With HISS, we obtain for the monoclinic Ta<sub>4</sub>CN (010) surface (C2/m, #12) (slab thickness = 9.3 Å) a density of electronic states g(E) within roughly 0.2 eV on either side of the Fermi level of 0.375 states/eV per atom.
Calculations on the (110) surface of FeRh2Al3 (P4/mmm) (8.3 Å film) with HISS yield a density of electronic states g(E) within roughly 0.2 eV on either side of the Fermi level of 0.220 states/eV per atom, a spin polarization near the Fermi level of -20.77 % and a largest atomic spin magnetic moment of 2.735 μB.
Calculations on the hexagonal AuHf<sub>6</sub>As<sub>2</sub> (10-10) surface (P-62m, #189) (slab thickness = 19.3 Å) with SOGGA yield a density of electronic states g(E) within roughly 0.2 eV on either side of the Fermi level of 0.814 states/eV per atom.
With BEEF-vdW, we obtain for a (101) film of AgTiZr (thickness of about 10 Å, with substitution of the outermost Ag by Zn) a density of electronic states g(E) within roughly 0.2 eV on either side of the Fermi level of 1.137 states/eV per atom, a spin polarization near the Fermi level of 6.07 % and a largest atomic spin magnetic moment of 0.650 μB.
With optB86b-vdW, we obtain for the (0001) surface of TaZn3 (P63/mmc) (11.1 Å film) a density of electronic states g(E) within roughly 0.2 eV on either side of the Fermi level of 0.653 states/eV per atom.
Calculations on the (101) surface of MgNb2Rh3 (P4/mmm) (11.2 Å film) with HSE06 yield a density of electronic states g(E) within roughly 0.2 eV on either side of the Fermi level of 0.501 states/eV per atom.
With HSE12s, we obtain for the (11-20) surface of ZrPdAg (P63/mmc) (9.4 Å film) a density of electronic states g(E) within roughly 0.2 eV on either side of the Fermi level of 0.784 states/eV per atom.
Calculations on cubic AlWTaTi (F-43m, #216) with r²SCAN (remark: doubtful) yield a density of electronic states g(E) within roughly 0.2 eV on either side of the Fermi level of 0.307 states/eV per atom.
With optPBE-vdW, we obtain for a sheet of NbF4 (I4/mmm) (2 layers) (remark: doubtful: the average over energy may be far from the value at the Fermi level itself, and can even change the other way) a density of electronic states g(E) within roughly 0.2 eV on either side of the Fermi level of 0.522 states/eV per atom.
With HSE06, we obtain for the tetragonal Al<sub>4</sub>Pt<sub>4</sub>Ba (100) surface (I4/m, #87) (slab thickness = 8.7 Å) (remark: doubtful) a density of electronic states g(E) within roughly 0.2 eV on either side of the Fermi level of 0.435 states/eV per atom.
Calculations on the tetragonal Sc<sub>2</sub>As (001) surface (P4/nmm, #129) (slab thickness = 22.3 Å) with HSE06 yield a density of electronic states g(E) within roughly 0.2 eV on either side of the Fermi level of 0.701 states/eV per atom.
With PBEsol, we obtain for the tetragonal Ga<sub>2</sub>V<sub>3</sub> (100) surface (P4/mbm, #127) (slab thickness = 6.5 Å) a density of electronic states g(E) within roughly 0.2 eV on either side of the Fermi level of 1.052 states/eV per atom.
Calculations on the tetragonal ZnTi<sub>5</sub>Sb<sub>2</sub> (101) surface (I4/mcm, #140) (slab thickness = 6.9 Å) with PBEsol yield a density of electronic states g(E) within roughly 0.2 eV on either side of the Fermi level of 1.260 states/eV per atom.
With r²SCAN, we obtain for the tetragonal Al<sub>2</sub>Ni<sub>2</sub>PtRu (110) surface (P4mm, #99) (slab thickness = 3.9 Å) a density of electronic states g(E) within roughly 0.2 eV on either side of the Fermi level of 0.789 states/eV per atom.
With rev-vdW-DF2, we obtain for the trigonal SnAu<sub>2</sub>In<sub>2</sub> (10-10) surface (P-3m1, #164) (slab thickness = 11.9 Å) a density of electronic states g(E) within roughly 0.2 eV on either side of the Fermi level of 0.483 states/eV per atom.
With PBEsol, we obtain for the rhombohedral Hf<sub>2</sub>CSb (11-20) surface (R-3m, #166) (slab thickness = 8.5 Å) a density of electronic states g(E) within roughly 0.2 eV on either side of the Fermi level of 0.553 states/eV per atom.
Calculations on a (100) film of RhIr<sub>2</sub>Fe (thickness ≈ 8 Å, indexed as {110} in the underlying tetragonal cell) with HSE06 yield a density of electronic states g(E) within roughly 0.2 eV on either side of the Fermi level of 0.559 states/eV per atom, a spin polarization near the Fermi level of -15.08 % and a largest atomic spin magnetic moment of 3.590 μB.
Calculations on a thin (10-10)-oriented layer of Hf2Ni4ZnIn (approximately 7 Å thick, with Pt on the outermost Ni sites) with HSE06 yield a density of electronic states g(E) within roughly 0.2 eV on either side of the Fermi level of 0.535 states/eV per atom.
With HSE06, we obtain for the hexagonal Ni<sub>3</sub>Ta (0001) surface (P6<sub>3</sub>/mmc, #194) (slab thickness = 8.5 Å) a density of electronic states g(E) within roughly 0.2 eV on either side of the Fermi level of 0.469 states/eV per atom.
Calculations on the monoclinic La<sub>6</sub>P<sub>5</sub>S (010) surface (C2/m, #12) (slab thickness = 18.9 Å) with HSE03 yield a density of electronic states g(E) within roughly 0.2 eV on either side of the Fermi level of 0.229 states/eV per atom.
Calculations on the monoclinic Zn<sub>2</sub>Ca<sub>3</sub>Sr<sub>4</sub> (010) surface (C2/m, #12) (slab thickness = 6.3 Å) with HSE06 yield a density of electronic states g(E) within roughly 0.2 eV on either side of the Fermi level of 0.863 states/eV per atom.
Calculations on LaRu2P2 (I4/mmm) with r²SCAN yield a density of electronic states g(E) within roughly 0.2 eV on either side of the Fermi level of 0.461 states/eV per atom.
With HSE06, we obtain for ZrTi2Nb2N5 (I4mm) a density of electronic states g(E) within roughly 0.2 eV on either side of the Fermi level of 0.331 states/eV per atom.
With MS-PBEl, we obtain for a (100) film of Fe<sub>4</sub>NbB<sub>2</sub> (film thickness ~8 Å, plane indexed on the ordered lattice, Os replacing the outermost Fe atoms) a density of electronic states g(E) within roughly 0.2 eV on either side of the Fermi level of 0.940 states/eV per atom.